Computed values

Formula & Symmetry & Theory & Formation energy from the elements [eV atom⁻¹] \\
\hline
CoIrGa2 & P4/mmm & r2SCAN & -0.30 \\
ordered In₀.₅Al₀.₅P & #122 & r2SCAN & -0.56 \\
SrAgAsO4 & Cmcm & r2SCAN & -1.81 \\
CsSc12Hf8B4S18 & Pmm2 & r²SCAN+rVV10 & -1.83 \\
Al1 Ba1 O6 Sr1 Ta1 & #194 & r2SCAN & -3.30 \\
Pd3 S4 Th1 & #223 & r2SCAN & -1.11 \\
Ga1 N9 Sc9 & #123 & r2SCAN & -1.99 \\
Ba1 La1 Os2 S1 Sn1 Zr3 & #129 & r2SCAN & -1.03 \\
Ag14 F1 Pt8 & #10 & PBEsol & -0.09 \\
Al7 Cr7 Hg1 O48 Sb8 Ta1 & #5 & r²SCAN+U & -2.21 \\
BaHg2ZnTe4 & I-42m & r²SCAN+rVV10 & -0.67 \\
C4 Mo4 Sn1 Ti2 Zn1 & #187 & r2SCAN & -0.36 \\
B6 V5 & #65 & r2SCAN & -0.89 \\
Co3 Ga2 Ge1 & #51 & r2SCAN & -0.10 \\
BeTiN2 & Pna21 & r2SCAN & -1.41 \\
Cu1 Ga1 & #62 & r2SCAN & -0.05 \\